NbReO6 (space group R3); r2SCAN+rVV10; magnetic moment 0.00 μB per atom
Pb(NO$_3$)F (space group Imm2); r2SCAN; magnetic moment 0.00 μB per atom
Nb$_3$Pt (space group Cm); r2SCAN, from the Fermi surface; mean plasma frequency 2.06 eV
orthorhombic palladium disulfide (space group Pbca); r2SCAN, of the electrons alone, at long wavelengths; refractive index 3.343; linear birefringence 1.467